First-principles data

compound; symmetry; case; theory; remark; result
In₂O₃(111) (bixbyite, hydroxylated, 3.4 bridging OH/nm²); -; "band of the In-O stretch of O bonded to In and Mo (mixed with the Mo-Cl stretch of Cl bonded to Mo; one mode per cell) at the reacting site after the step O-H* + MoO2Cl2 → O-MoO2Cl* + HCl, 1.8 nm² cell"; PBEsol; "not checked against measurements; noisy force constants; the product may have lower forms"; surface-normal component of the infrared intensity per cell 3.9 km/mol
β-Si₃N₄(0001) (NH₂: 6.0 nm⁻², NH: 6.0 nm⁻²); -; "etch step (*N)2(*NH)GeF + HF(g) + H2O(g) → (*N)2GeF2···*NH2 + H2O(g) (HF adding across the Ge-N back bond (to *NH), with H2O as the proton's relay; Ge in place of the reacting Si atom), 1.50 nm² cell"; HSE06-D3(BJ)//r2SCAN+rVV10; "not checked against measurements; a proton is already shared or passed in the adsorbed state"; coadsorption energy E_coads of both reactant molecules (negative = bound) -1.21 eV
AlH(CH3)I adsorbed on Al/Cu-terminated η2-CuAl(001) (axes b < c < a); -; -; optB88-vdW//rev-vdW-DF2; the same calculation in rev-vdW-DF2 missed its lab check on binding energies; "adsorption free energy in the harmonic approximation at 200 °C and 10 Pa -0.86 eV; adsorption free energy in the harmonic approximation at 300 °C and 10 Pa -0.59 eV; adsorption free energy in the harmonic approximation at 400 °C and 10 Pa -0.31 eV"
(CH₃)₃CNH₂* decomposition to CH₃C(CH₂)(CH₃)NH₂* + H* over Rh(111) in the presence of coadsorbed ethylcyclopentadienyl (EtCp) at 1.9 nm⁻²; -; 1.57 nm² cell; harmonic transition-state theory on rev-vdW-DF2; "this method missed its lab check on clean surfaces' barriers; may be too fast, as any rise to the separated fragments isn't counted"; "200 °C forward rate constant, log10(k/s⁻¹) 4.6; 300 °C forward rate constant, log10(k/s⁻¹) 5.9; 400 °C forward rate constant, log10(k/s⁻¹) 6.9"
a free-standing (001) film of 6 cation layers cut from θ (C2/m) Al2O3; -; indexed on a 11.8 × 2.9 × 5.6 Å cell, 2×1 cell, with 2 NH3 taken up on each face per 34 Å² cell; one-shot HSE06 on r2SCAN+rVV10 orbitals and geometries; not checked against measurements; reaction energy per NH₃ taken up by the bare film (negative if exothermic) -1.452 eV
InGaZnO₄ in the R3m structure with 11.1% Re occupancy of the Ga positions (dopant density 1.4×10²¹ cm⁻³); -; crystal with Ga and Zn in separate layers, periodic array of neutral dopants, at the undoped r2SCAN lattice, site symmetry m, no spin-orbit coupling; HSE06 on r2SCAN geometries; "not checked against measurements; another form is close in energy, and other methods may prefer it"; "calculated second-lowest majority-spin in-gap impurity band, mean energy above the VBM 1.79 eV; calculated bottom of the second-lowest majority-spin impurity band in the gap above the valence band edge 1.70 eV; calculated top of the second-lowest majority-spin impurity band in the band gap, measured from the valence-band maximum 1.87 eV; electron occupancy of the next-to-lowest majority-spin impurity band in the gap 100 %; fraction of the second-lowest majority-spin impurity band in the gap localized on Re 64 %; contribution of the neighbors of Re to the second-lowest majority-spin impurity band in the gap 22 %"
O(2×1)/Mo(110) with threefold-hollow adsorption at θ_O = 0.5; -; Si atom (bonded to 3 H and N) of intact adsorbed SiH3(NMe2), coverage 0.89 per nm²; r2SCAN ΔSCF on r2SCAN+rVV10 geometries; "not checked against measurements; at best metastable, as a reacted form is lower"; "core-level Si 2p3/2 binding-energy shift (relative to Si bonded to 3 H and N in gaseous SiH3(NMe2), after adding the adsorbate-free surface's work function) -0.88 eV; initial-state part of the Si 2p3/2 shift (relative to Si bonded to 3 H and N in gaseous SiH3(NMe2), after adding the adsorbate-free surface's work function) 1.70 eV; final-state (screening) part of the Si 2p3/2 shift (relative to Si bonded to 3 H and N in gaseous SiH3(NMe2), after adding the adsorbate-free surface's work function) -2.58 eV"
hydroxylated monoclinic HfO2(-111), with 2.3 terminal OH and 2.3 bridging OH per nm²; -; band of the O-H stretch of OH bonded to Hf and Zr (one mode per cell) at the reacting site after the step O-H* + ZrCl4 → O-ZrCl3* + HCl, 1.3 nm² cell; r2SCAN+rVV10; "not checked against measurements; the product may have lower forms"; surface-normal component of the infrared intensity per cell 1.3 km/mol
gallium(III) nitride (GaN); -; substitutional phosphorus on the nitrogen site paired with substitutional fluorine on the nitrogen site (PN–FN), charge +1, spin 1/2, about C1 symmetry; DD-PBE0 on HSE06 geometries; this charge is never the stable one; "total spin-up minus spin-down population of the F atoms 0.11 electrons; total spin-up minus spin-down population of the Ga atoms 0.54 electrons; total spin-up minus spin-down population of the N atoms 0.33 electrons; total spin-up minus spin-down population of the P atoms 0.03 electrons"
rutile germanium oxide; P4₂/mnm; substitutional cadmium on the germanium site (CdGe), in its lowest form at each charge; r²SCAN; not checked against measurements; "ΔV_rel (q = -1, E_F = E_V) 13.8 Å³; relaxation volume ΔV_rel of the -1 charge state, Fermi energy at the conduction band edge 5.5 Å³"
wet-etch reaction in which liquid water breaks the Si-Si bond of silicon modeled as a Si(SiH₃)F₂-SiH₃ cluster; -; 6 further explicit waters, in pure water, associative path; LC-ωPBE-D3(BJ)/SMD//B3LYP-D4; "this method missed its lab check; the change with temperature is unreliable"; "log10 of the Eyring rate constant per bond (s⁻¹) in pure water at 80 °C 0.1; log10 of the Eyring rate constant per bond (s⁻¹) in pure water at 160 °C 0.7"
amorphous multicomponent oxide with In, Ga and Zn cations in a mole ratio of 10:1:1; -; "O atom (neighbours Ga at 2.03 Å (which has 5 O), In at 2.07 Å (4 O), In at 2.10 Å (5 O), In at 2.29 Å (6 O); 3.58 Å from the defect) at an O vacancy holding one H (charge 0; as H on metal; the missing O was bonded to 4 In; nearest metals In at 1.9 Å, In at 2.0 Å, In at 2.5 Å, In at 2.9 Å and In at 4.1 Å)"; r²SCAN; "a learned potential made the glass; it may ionize in a larger cell; this form is never the stable one in HSE06"; "spin-up minus spin-down s-electron count in the atomic PAW sphere 0.004 electrons; on-site p spin magnetisation within the PAW radius 0.041 electrons"
gaseous NH2F; -; name: fluoroamine; G0W0@ωB97X-D3(BJ)//ωB97X-D3(BJ); -; "negative of the energy of occupied level 1 relative to vacuum, counted from the highest, degenerate levels grouped 11.6 eV; negative of the energy of occupied level 2 relative to vacuum, counted from the highest, degenerate levels grouped 14.5 eV; negative of the energy of occupied level 3 relative to vacuum, counted from the highest, degenerate levels grouped 16.3 eV; negative of the energy of occupied level 4 relative to vacuum, counted from the highest, degenerate levels grouped 18.2 eV; negative of the energy of occupied level 5 relative to vacuum, counted from the highest, degenerate levels grouped 18.9 eV"
Al–N bond cleavage in Al(OH)₂(H₂O)-NH₂ (a cluster model of AlN) by H₃PO₄ in aqueous solution; -; 3 further explicit waters, etchant at 1 mol/L, a path on which the metal first binds the new group; ωB97M-V/C-PCM//B3LYP-D4; "this method missed its lab check; includes the metal's uptake of water; the metal may hold too few waters"; "complexation free energy at 25 °C (reactant complex minus separated reactants) -17.1 kJ/mol; activation free energy from the separated reactants to the first transition state (Al–O bond formation) at 25 °C 11.6 kJ/mol; ΔG of the intermediate vs. separated reactants (bond intact, new ligand other than H2O on the metal, 25 °C) -43.4 kJ/mol; ΔG_TS2 (Al-N breaking + H transfer, T = 25 °C, relative to the free reactants) -16.9 kJ/mol; ΔG of the product complex vs. separated reactants (25 °C) -46.3 kJ/mol"
C substituting for Si at the coincidence interface of C54 TiSi₂(001) with Ti-terminated TiN(111); -; one solute atom per 1.38 nm², matched at 7:19 surface cells, rotated by 4.2°, TiN strained by -3.1% and -3.6%, with a the shortest axis and c the longest; PBEsol; "not checked against measurements; an idealized interface, with no sites tried inside the TiN; the host has moments that may be an artifact; the interface was relaxed in a higher electronic state; the solute relaxes over 1 Å off that site"; segregation energy from its most stable form, off the lattice sites beside an empty Si site, in bulk TiSi2 (negative if bound) (most stable site) -2.30 eV
cubic BN (F-43m) with a 1.56% S fraction on the N sublattice (1.3×10²¹ cm⁻³); -; periodic array of neutral dopants, at the undoped r2SCAN lattice, no spin-orbit coupling; TASK on r2SCAN geometries; not checked against measurements; "ΔE_V on doping (host-core aligned) 0.010 eV; VBM spectral weight 99 %; S character of the VBM 2.1 %; conduction-band shift ΔE_c relative to the undoped crystal, aligned at the host cores -0.169 eV; fraction of spectral weight preserved at the conduction band edge 98 %; S contribution to the conduction band minimum 5.1 %"
wurtzite ZnO; P63mc; Mo on Zn's site, charge +2, 2 unpaired electrons; r²SCAN; its structure depends on the supercell's size; off-center displacement of Mo 0.32 Å
gas-phase reaction CpIn + CH₃OH → In(CH₃O) + C5H6; -; -; transition-state theory with Eckart tunneling on PW6B95-D3(BJ)//ωB97X-D3(BJ); the same calculation in ωB97M-V missed its lab check on rates; "log₁₀ of the rate coefficient in cm³ molecule⁻¹ s⁻¹ at 100 °C in the high-pressure limit -23.1; log₁₀ of the rate coefficient in cm³ molecule⁻¹ s⁻¹ at 200 °C in the high-pressure limit -21.1; log₁₀ of the rate coefficient in cm³ molecule⁻¹ s⁻¹ at 300 °C in the high-pressure limit -19.7; log₁₀ of the rate coefficient in cm³ molecule⁻¹ s⁻¹ at 400 °C in the high-pressure limit -18.7"
amorphous multicomponent oxide with In, Ga and Zn cations in a mole ratio of 3:2:1; -; O atom (bonded to 1 In, 1 Ga and 2 Zn at 1.84 to 2.21 Å), defect-free, quenched sample 3; HSE06 on r2SCAN geometries; "such values missed their lab check; a learned potential made the glass"; ¹⁷O QCC (C_Q) 1.97 MHz
ZrO₂:(Ca,W) in the polar Pca2₁ phase, on 3.12% and 3.12% of cation sites respectively; -; stress-free, one quasi-random Zr30CaWO64 cell, uniform polarization reversal with oxygen crossing the cation planes, through Pbcm; HSE06 on r2SCAN+rVV10 geometries; -; calculated E_g (at the transition state) 3.88 eV
the reaction Ru(EtCp)2(g) + 1/2 [Al(N(CH3)2)3]2(g) → RuAl(s) + 2 cyclo[C(CHCH3)CHCHCHCH](g) + 3 CH3NCH2(g) + 5/2 H2(g); -; -; ωB97M(2) with measured sublimation enthalpies and rev-vdW-DF2's formation energy of the solid; the same calculation in ωB97M-V missed its lab check; reaction enthalpy ΔH at T = 298 K 7.24 eV
slab model of the orthorhombic Pca21 ZrO₂ (011) surface (free-standing, 8 cation layers); -; polar axis c, with 3 NH3 taken up on each face per 38 Å² cell; r2SCAN+rVV10; "not checked against measurements; includes the effect of the field from its faces' net charge; the bare film is only metastable; it may have no barrier to the lower form; only metastable"; reaction energy per NH₃ taken up by the bare film (negative if exothermic) -1.096 eV
Ir(111) (clean surface); -; "surface Ir atom (bonded to 9 Ir, and to Cu of the adsorbate; level with the adsorbate-free surface's top heavy atom; one of 3 alike) beside the adsorbed product of the step Cu(acac)2 → Cu(acac)* + acac*, coverage 0.98 per nm²"; r2SCAN ΔSCF on r2SCAN+rVV10 geometries; "its lab check passed, but had no case like this; the product may have lower forms"; "Ir 4f7/2 BE (vs. E_F, one-point calibration to experiment) 60.36 eV; Ir 4f7/2 chemical shift referenced to the substrate's own Ir 4f7/2 line -0.45 eV; Ir 4f7/2 initial-state shift vs. the substrate line -0.43 eV; Ir 4f7/2 final-state shift vs. the substrate line -0.02 eV"
Be and Hf co-doped wurtzite GaN (12.5% and 12.5% of cation sites, respectively); -; stress-free, one quasi-random Ga36Be6Hf6N48 cell, uniform polarization reversal through the layered hexagonal structure; r²SCAN; "the same calculation in r2SCAN+rVV10 missed its lab check; real films switch at far lower fields"; "E_c,int from the path's maximum slope, forward direction 27.3 MV/cm; intrinsic coercive field from max. dE/dP along the path, backward switching 27.1 MV/cm"
niobium subnitride (Nb₂N); P-31m; vacancy-mediated titanium diffusion, on Nb's site, paired with a vacancy of Nb; PBEsol on r2SCAN geometries; not checked against measurements; solute–vacancy binding enthalpy at 0 K (positive when the pair is bound) -0.01 eV
(101)-oriented alpha-cristobalite SiO₂ with a silanol number of 4.9 OH/nm2 (all single silanols); -; "reaction O-SiH3* + OH → O-SiH2(OH)* + H (ligand's substitution by a radical; following O-H* + SiH3(NiPr2) → O-SiH3* + HNiPr2; the grafted Si is bonded to one O of the surface), 1.63 nm² cell"; r2SCAN+rVV10; -; "pre-reaction HOMO level of the slab relative to E_vac -8.12 eV; vacuum-referenced LUMO level of the slab prior to the reaction -1.52 eV; highest occupied level of the slab relative to the vacuum level after the reaction and removal of any gaseous product -8.13 eV; lowest unoccupied orbital energy of the slab on the vacuum scale after the step, once any gaseous product has left -1.51 eV"
cubic Y2O3; Ia-3; Zr on Y's site next to Zr on Y's site, charge -1, spin 1/2, on the Y site with 6 O at a mean 2.28 Å and the Y site with 6 O at a mean 2.28 Å, about C1 symmetry, nucleus: O with 2 Zr at 2.16 to 2.33 Å and 2 Y at 2.27 to 2.30 Å, 2.16 Å from the atom with the most spin; r2SCAN on HSE06 geometries; in a test radical the isotropic part was over 25% off the all-electron value; "¹⁷O isotropic hyperfine coupling constant -9.36 MHz; ¹⁷O anisotropic hfi parameter (A∥ − a)/2 -3.73 MHz"
amorphous In-Ga-Zn oxide (In:Ga:Zn = 1:3:6); -; "O atom (bonded to 1 Ga and 2 Zn; 2.64 Å from the defect) at interstitial H (charge -1; as a hydroxyl; nearest metals Zn at 2.4 Å, Ga at 2.4 Å, Zn at 2.5 Å, Zn at 2.6 Å and Ga at 2.6 Å)"; r²SCAN; "not checked against measurements; a learned potential made the glass; metals trap two of the electrons, and in HSE06 such forms are almost never as stable as charge +1; includes a lasting rearrangement of the glass; without the cell's charged background, about 0.2 eV higher per unit of positive charge; with the core hole its sign may differ"; "ΔE_B(O 1s, initial state) with respect to the pristine-film O average -0.50 eV; initial-state oxygen 1s core-electron binding energy minus that of the same atom without the defect -0.56 eV"
shorted Hf₀.₅Zr₀.₅O₂-based FeCAP (Pca21 phase, (001) orientation) with CoSi₂(001) electrodes terminated by silicon; -; 8 cation planes thick, ordered alloy, fluorite-type CoSi2 strained to fit the film, abrupt single-domain model, polarization counted from cubic fluorite, with 1/2 H added for each outermost cation at its top interface, polarized away from the top interface, at the interface that the polarization points away from; r2SCAN+rVV10; "not checked against measurements; the electrode is strained by up to 5.1%"; "interfacial H–Si contact density (H in the film, Si in the electrode) 3.8 per nm²; smallest interatomic separation between film-side H and electrode-side Si 1.54 Å; average H–Si contact length (H in the film, Si in the electrode) 1.54 Å; interfacial O–Si contact density (O in the film, Si in the electrode) 7.6 per nm²; smallest interatomic separation between film-side O and electrode-side Si 1.68 Å; average O–Si contact length (O in the film, Si in the electrode) 1.68 Å"
SiO₂ on Si₀.₇₅Ge₀.₂₅(110) strained to the silicon lattice; -; Si dangling bond (backed by three Si, a centre of the Pb family) with added Cl near the interface, 1.0 Å into the Si0.75Ge0.25 from interface 1; HSE06; "one site in one model; the site was built around H, so may be tight; a lower structure may be missing; not checked against measurements"; "reaction energy ΔE of passivation by atom exchange with Cl₂ molecules, for a Fermi level in the middle of the Si₀.₇₅Ge₀.₂₅ band gap (ΔE < 0 if exothermic) -2.42 eV; passivation energy ΔE_pass with HCl as precursor and 1/2 H₂ as by-product (negative = exothermic), E_F at midgap of Si₀.₇₅Ge₀.₂₅ -1.44 eV"
outward diffusion of N at the Si-terminated tetragonal MoSi2(112) surface; -; 1.2 N atoms/nm², from its most stable site 2.15 to 4.3 Å deep to that up to 2.15 Å deep; rev-vdW-DF2; "not checked against measurements; not the effective barrier, as the route passes a lower minimum that would trap the atom"; transition-state energy relative to the initial state, excluding zero-point energy 0.35 eV
gaseous BCl2(hfac); -; name: dichloro(hexafluoroacetylacetonato)borane; ωB97M-V//ωB97X-D3(BJ); -; "energy change on structural relaxation of the cation after vertical ionization -0.82 eV; ΔE_relax (anion, neutral geometry → anion geometry) -0.53 eV"